Computed values

Within r2SCAN+rVV10, a surface O atom (bonded to O and 3 La; 2.7 Å below the adsorbate-free surface's top heavy atom) beside reacted XeF2 (split into Xe (with no bond to the surface) and 2 × F (on La)) on hydroxylated hexagonal La2O3(0001), with 10.0 OH per nm² (coverage 0.83 per nm²) (remark: one of several forms of this termination; the surface is metastable, as it has a lower form; other products may be lower) is found to have an O–O bond length of 1.46 Å, a shortest O-La bond distance of 2.41 Å and a longest O–La bond of 2.56 Å.